First-principles data

HISS predicts that an O vacancy near the interface of Al2O3 on In0.5Ga0.5As(110) (2.5 Å into the amorphous Al2O3 from interface 2, the lower (110) face of In0.5Ga0.5As against Al2O3, at a site bonded to 3 Al) (remark: one site in one model; one charge is only metastable; not converged with the cell's size; the same calculation in HSE06 missed its lab check) has a transition level above valence band of In0.5Ga0.5As (+1/0) of -0.48 eV.

LC-ωPBE-D3(BJ)/SMD//B3LYP-D4 predicts that H3PO4-mediated water attack that cleaves the Si–O bond of Si(CH3)F2-OSiH3 (a molecular model of a low-κ organosilicate) in aqueous solution (explicit solvation by 3 further H2O, 1 mol dm⁻³ etchant, by an associative mechanism) (remark: this method missed its lab check; in ωB97M-V/SMD it lies below a neighboring minimum, so is no barrier from that side) has a Gibbs energy of the second transition state relative to the separated reactants (H transfer, 25 °C) of 53.2 kJ/mol.